Computed values

r²SCAN gives H at an interstitial site in amorphous InGaZnO₄ formed by cooling at 270 K/ps (charge -1, H bonded to an O whose neighbours are Ga at 1.92 Å, Ga at 2.12 Å, Zn at 2.28 Å, next O at 1.64 Å from the H) (remark: a learned potential made the glass; this method's wavenumbers just missed their lab check) a calculated harmonic O-H stretch frequency of 2788 cm^-1, an O–H bond distance of 1.014 angstrom and a QB(H) of 0.63 e.